First-principles data

At the PBE level, MgCuF₄ (Cmmm) (lattice parameters set to MgMnF₄ values) shows a net moment of 0.2 μB/atom.

According to r2SCAN+rVV10, MoVS₄ (P-3m1) has a net moment of 0.2 μB/atom.

According to vdW-DF2, FeCo2 (R3m) (+1.5% biaxial strain in the (10-10) plane) has a net moment of 1.9 μB/atom.

At the PBE level, MnFeCo6 (P4/mmm) (remark: doubtful) shows a net moment of 1.8 μB/atom.